r²SCAN predicts that dysprosium oxymolybdate(42-1) (C2/c) has a surface energy per unit area of 0.89 J/m^2. r²SCAN gives C at an interstitial site in Ti5O2 (titanium oxide) (C2/c) an Eb of one added C atom of 1.55 eV, an effective volume of one added carbon atom of 3.8 Å^3 and a ΔM_tot of the cell on adding one C atom of 0.00 μB. HSE gives aluminum arsenite (Pnma) an average volume per atom of 9.8 Å³/atom. r²SCAN+rVV10 predicts that CsCl-type yttrium antimonide(100) (remark: perhaps lowered by a distortion) has a surface energy per unit area of 0.68 J/m^2. r²SCAN gives Na at an interstitial site in V3Ga2C (vanadium gallium carbide) (P4_132) an Eb of one added Na atom of -8.21 eV, a voltage for inserting one sodium atom of -8.21 V, an effective volume of one added sodium atom of 21.4 Å^3 and a ΔM_tot of the cell on adding one Na atom of 1.24 μB. r²SCAN gives the (20-21) surface of LiMgPt2Al2 (P-3m1) a workfunction of 3.50 eV. r²SCAN+rVV10 predicts that A15 Mo3Sn (Pm-3n) has an average volume per atom of 16.4 Å³/atom. r²SCAN gives intermetallic Ti4ZnGa3(012) (Fmmm) a workfunction of 4.40 eV. r²SCAN gives intermetallic Cu3Sn(10-10) (P6_3/mmc) a workfunction of 4.49 eV. r²SCAN gives Fe3Ni3B2 (P21) a net magnetization of 1.04 μB per atom. r²SCAN predicts that BaCuSi (barium copper silicide) (P6_3/mmc) has a net magnetization of 0.00 μB per atom. r²SCAN predicts that Sr2Cu2CoO2S2 (I4/mmm) has a magnetic polarization J of 0.00 T.